DFT (r2SCAN) run on heavily doped SiGe (F-43m) with 3.7% substitution of Ge by In ([In] = 8.7×10²⁰ cm⁻³), neutral dopants periodically arranged in the ordered alloy, cell fixed to the undoped r2SCAN one, site point group -43m (remark: not checked against measurements) finished: interatomic distance from In averaged over its first nearest neighbors (1NN) = 2.508 Å, In offset from the regular lattice position = 0.00 Å, mean bond distance between the atom to be replaced and its first neighbours in the perfect host crystal = 2.402 Å